DFT results

Task: estimate the r2SCAN+rVV10 result for calcium thorium bromide (CaThBr6) (Pmma).
Answer: formation energy -2.1 eV per atom

Task: estimate the r2SCAN result for ordered Ba0.25Sr0.5Ca0.25 (Pmmm).
Answer: formation energy 0.0 eV per atom

Task: estimate the r2SCAN+U result for Fe1 K1 O6 Te1 (P312).
Answer: formation energy -1.3 eV per atom

Task: estimate the r2SCAN result for cobalt silicide (Co3Si4) (C2/m).
Answer: formation energy -0.2 eV per atom